First-principles data

* RuCo5Ni [Cm], (010) surface, 3.8 Å film: DFT-PBE average nearest-neighbor distance 2.351 Å, extent of the slab's atomic coordinates along the surface normal 2.388 Å, minimum atomic pair distance r_min 2.270 Å
* Ga3Al3P5As [P3m1, #156], neutral phosphorus vacancy defect (site 3 of 5), 36 atoms per supercell, pure elements as reference: DFT-PBEsol (remark: doubtful) ΔE_f 3.93 eV
* WMoTe4 [Pmn2_1, #31], atomically thin sheet, 3-layer: optB88-vdW WF 4.64 eV
* In3GaSb4 [P-43m, #215]: PET-OMat-S+D3(BJ) (machine-learned potential) speed of sound (longitudinal, polycrystalline) 3.501 km/s, transverse acoustic velocity v_T in polycrystalline form 1.827 km/s, Debye temperature from elastic wave velocities 188.9 K